R-3m PtCoO2(0001) on Pm-3m LiTl(100), fit 4
functional: r2SCAN+rVV10
work of interfacial separation: 4.03 J/m^2
d_min (film–substrate): 1.85 angstrom
contact potential difference: 5.13 eV